First-principles data

PrZr2F11 (space group Ibam) by r2SCAN => energy offset between the first and second valence bands 0.00 eV
orthorhombic CoGe₂Pd (space group Pmc2₁, no. 26) by r2SCAN => bare plasma frequency ω_pl 2.27 eV, root-mean-square Fermi velocity 4.66 ×10⁵ m/s, ρ·λ 48.6 ×10⁻¹⁶ Ω m², lowest plasma frequency ω_p 1.67 eV, maximum plasma frequency 3.13 eV, resistivity scaling figure of merit ρλ for the best axis 27.5 ×10⁻¹⁶ Ω m²
tetragonal PrRu₂Si₂ (space group I4/mmm, no. 139) by r2SCAN => color coordinate L* 75, a* value -4, b* value 12, chroma in the CIE L*a*b* colour space 12
monoclinic Ag₂GaInSe₂Te₂ (space group C2, no. 5) by r2SCAN+rVV10 => hole effective mass at 17 degrees from the crystallographic c direction 0.61 m_e, effective hole mass parallel to b 0.65 m_e, hole effective mass at 17° from the a* axis 0.78 m_e
Nb4FeGe3 (space group I4/mcm) by r2SCAN => Fe–Fe nearest-neighbor distance 2.49 Å, Ge–Ge nearest-neighbor distance 2.49 Å, nearest-neighbour bond length d(Fe–Ge) 2.54 Å, nearest-neighbour bond length d(Nb–Ge) 2.68 Å
orthorhombic F₂ORu (space group Pca2₁, no. 29) by r2SCAN+rVV10 shifted to the HSE06 gap => computed absorption onset relative to the band gap 0.14 eV, direct optical absorption onset E_onset at 10 μm⁻¹ 2.34 eV, direct contribution to the absorption coefficient at 589 nm 0.00 per μm, ideal solar cell efficiency for a 0.5 μm thick absorber with direct absorption only 15.0 %
goosecreekite (CaAl₂Si₆O₁₆·5H₂O) by r2SCAN => single-crystal elastic constant C46 -4.8 GPa
orthorhombic Ag₅Pd₆S (space group Immm, no. 71) by r2SCAN => ρλ along the worst axis 24.4 ×10⁻¹⁶ Ω m²
orthorhombic Co₂NiO₆ (space group Cmce, no. 64) by r2SCAN+U+rVV10 => maximum spin moment within an atomic sphere 1.01 μ_B, energy of the lowest competing magnetic order relative to the lowest altermagnetic order -18 meV per magnetic atom
cubic NiO₆RhSr₂ (space group Fm-3m, no. 225) by r2SCAN+U shifted to the HSE06 gap => direct contribution to the absorption coefficient at 589 nm 39 per μm, ideal solar cell efficiency for a 0.5 μm thick absorber with direct absorption only 28.6 %
HfTaMn (space group I4mm) by r2SCAN => total DOS at the Fermi energy calculated with SOC 0.86 per eV per atom, cohesion energy calculated with SO coupling 5.59 eV/atom
Sc2BiS (space group R-3m) by r2SCAN => bulk modulus B_0 80 GPa
BaIrIn4 (space group Pmma) by r2SCAN => ρλ along the worst axis 40.3 ×10⁻¹⁶ Ω m²
monoclinic CsSSe₂SiTl (space group C2/m, no. 12) by r2SCAN+rVV10 => energy offset between the first and second valence bands 0.04 eV
hexagonal DyNiSn (space group P-62m, no. 189) by r2SCAN => 5d orbital population per Dy atom (occupied states) 2.3, occupied Dy 5d band centre relative to E_F -2.40 eV, 3d orbital population per Ni atom (occupied states) 8.9, occupied Ni 3d band centre relative to E_F -1.85 eV, 5s orbital population per Sn atom (occupied states) 1.3, occupied Sn 5s band centre relative to E_F -7.92 eV
monoclinic Al₂As₄Ba₂Ca (space group C2/m, no. 12) by r2SCAN+rVV10 => 5p orbital population per Ba atom (occupied states) 6.0, normalized first moment of the occupied Ba 5p projected density of states about the VBM -13.67 eV, 3p orbital population per Al atom (occupied states) 1.9, 4s orbital population per As atom (occupied states) 1.6, normalized first moment of the occupied As 4s projected density of states about the VBM -10.29 eV, 4p orbital population per As atom (occupied states) 4.4
monoclinic Sr₂Te₃Y (space group C2/m, no. 12) by r2SCAN+rVV10 => strontium 4d density of states at the Fermi energy per eV per strontium atom 0.38, yttrium 4d density of states at the Fermi energy per eV per yttrium atom 1.22, tellurium 5s density of states at the Fermi energy per eV per tellurium atom 0.003, tellurium 5p density of states at the Fermi energy per eV per tellurium atom 0.055
orthorhombic ordered CaSe₀.₈S₀.₂ (space group Immm, no. 71) by r2SCAN+rVV10 => V_zz(S) -0.67 ×10²¹ V/m², S-site field-gradient asymmetry parameter 0.24, size of the S NMR quadrupolar coupling C_Q 1.12 MHz, highest S NQR frequency 0.567 MHz
rhombohedral CoGa₄Ir₂ (space group R-3m, no. 166) by r2SCAN => interband contribution to ε_2 at 0.5 eV 45, interband contribution to ε_2 at 0.75 eV 48, interband contribution to ε_2 at 1 eV 47, interband contribution to ε_2 at 1.25 eV 36, interband contribution to ε_2 at 1.5 eV 21, interband contribution to ε_2 at 2 eV 14
orthorhombic AgGa₂Y₆ (space group Immm, no. 71) by r2SCAN => g(E_F) 0.54 per eV per atom
hexagonal Ge₂Mg₃PdY₃ (space group P-62m, no. 189) by r2SCAN => V_zz(Y) -2.27 ×10²¹ V/m², Y-site field-gradient asymmetry parameter 0.32, V_zz(Mg) 0.98 ×10²¹ V/m², Mg-site field-gradient asymmetry parameter 0.90, size of the Mg NMR quadrupolar coupling C_Q 4.71 MHz, highest Mg NQR frequency 1.27 MHz
PtS4F (space group P-1) by r2SCAN+rVV10 => first-order pressure coefficient of the electronic gap -153 meV/GPa, computed V(dE_g/dV) 1.86 eV, computed change in the smallest direct energy gap per unit volumetric strain 1.92 eV, modulus of hydrostatic compression 12.2 GPa
Sr2AlVO6 (space group Fm-3m) by HSE06 => computed bandgap energy 2.58 eV
rhombohedral Cu₂FeNi (space group R3m, no. 160) by r2SCAN => ρλ along the worst axis 17.4 ×10⁻¹⁶ Ω m²
CsAlW2O8 (space group P-3m1) by r2SCAN => ΔH_f -2.56 eV/atom
Ba3Au2Sn3 (space group Cmcm), 119Sn Mössbauer spectrum by r2SCAN => average Mössbauer isomer shift (IS) referenced to CaSnO₃ or SnO₂ 2.02 mm/s
Ta4ZnC3 (space group P63/mmc) by r2SCAN => reflectivity for light of wavelength 450 nm 59 %, reflectivity for light of wavelength 550 nm 55 %, reflectivity for light of wavelength 633 nm 52 %, reflectivity for light of wavelength 650 nm 53 %
Zr4Ga3 (space group P6/mmm) by r2SCAN => bulk modulus B_0 116 GPa
Cr4SnSe8 (space group R-3m) by r2SCAN => maximum spin moment within an atomic sphere 3.10 μ_B
tetragonal Ag₂GeHgTe₄ (space group I-4, no. 82) by r2SCAN+rVV10 => bulk/shear modulus ratio 3.42, longitudinal wave velocity 3.14 km s⁻¹, sound velocity v_T (shear mode) 1.44 km s⁻¹, Debye-averaged speed of sound 1.62 km s⁻¹, T_Debye 152 K, minimum lattice thermal conductivity 0.33 W/(m·K)
tetragonal Cl₄Fr₂Yb (space group I4/mmm, no. 139) by r2SCAN+rVV10 => energy above hull (E_hull) 7 meV per atom, mass density 5.06 g/cm³, formation energy E_f calculated with spin–orbit coupling (SOC) -2.479 eV/atom
tetragonal Bi₂BrNdO₄ (space group P4/mmm, no. 123) by r2SCAN => energy offset between the first and second valence bands 0.59 eV